formula, case, theory, remark, result
dissociation of adsorbed CO into adsorbed C and O atoms on Rh(211) with 9.4 preadsorbed CO per nm², lateral cell area: 1.07 nm², harmonic transition-state theory on rev-vdW-DF2, "this method missed its lab check on clean surfaces' barriers; the barrier may be too high, as the path starts above the reactants' lowest state", "log10 of the forward rate constant in s⁻¹ (200 °C) -13.7; log10 of the forward rate constant in s⁻¹ (300 °C) -9.1; log10 of the forward rate constant in s⁻¹ (400 °C) -5.9; log10 of the backward rate constant in s⁻¹ (300 °C, per site at unit coverages) 0.2; log10 of the reaction probability per collision from the gas (300 °C, if the layer doesn't block it) -12.1"
N₂H₄* + Cl* → NH₂NH* + HCl* over Mo(321) at an Cl precoverage of 7.2 per nm², lateral cell area: 1.11 nm², harmonic transition-state theory on optB88-vdW//rev-vdW-DF2, "the same calculation in rev-vdW-DF2 missed its lab check on clean surfaces' barriers; the barrier may be too high, as the path starts above the reactants' lowest state", "log10 of the forward rate constant in s⁻¹ (200 °C, per site at unit coverages) -3.7; log10 of the forward rate constant in s⁻¹ (300 °C, per site at unit coverages) -0.6; log10 of the forward rate constant in s⁻¹ (400 °C, per site at unit coverages) 1.6; log10 of the backward rate constant in s⁻¹ (300 °C, per site at unit coverages) 9.6"
the reaction CH3CH2I* → CH3CHI* + H* on Ru(0001) precovered with 1.9 chd per nm², "1.59 nm² cell, chd: 1,3-cyclohexadiene", harmonic transition-state theory on r²SCAN+rVV10//rev-vdW-DF2, "the same calculation in rev-vdW-DF2 missed its lab check on clean surfaces' barriers; only an estimate, as no saddle converged; further bonds break past the saddle", log10 of the forward rate constant in s⁻¹ (200 °C) -0.9; log10 of the forward rate constant in s⁻¹ (300 °C) 1.6; log10 of the forward rate constant in s⁻¹ (400 °C) 3.3
reaction Co(tmeda)Cl2* → Co(CH3N(CH2)CH2CH2N(CH3)CH3)Cl2* + H* on Si-terminated CoSi2(111) precovered with 8.1 Cl per nm², "1.49 nm² cell, tmeda: tetramethylethylenediamine", harmonic transition-state theory on optB88-vdW//rev-vdW-DF2, "the same calculation in rev-vdW-DF2 missed its lab check on clean surfaces' barriers; the surface itself rearranges; the barrier may be far too high, as the path may not begin at the reactant's lowest pose; may be too fast, as any rise to the separated fragments isn't counted", log10 of the forward rate constant in s⁻¹ (200 °C) -13.5; log10 of the forward rate constant in s⁻¹ (300 °C) -9.1; log10 of the forward rate constant in s⁻¹ (400 °C) -6.1
reaction Ir(cod)(Cp)* → Ir(cyclo[CCH2CH2CHCHCH2CH2CH])(Cp)* + H* on Ir(211) precovered with 5.5 H per nm², "1.82 nm² cell, cod: 1,5-cyclooctadiene", harmonic transition-state theory on rev-vdW-DF2, "this method missed its lab check on clean surfaces' barriers; an adsorbate's ring lies on the surface, and has nearly left its metal; the barrier may be far too high, as the path may not begin at the reactant's lowest pose; may be too fast, as any rise to the separated fragments isn't counted", log10 of the forward rate constant in s⁻¹ (200 °C) 8.2; log10 of the forward rate constant in s⁻¹ (300 °C) 8.9; log10 of the forward rate constant in s⁻¹ (400 °C) 9.5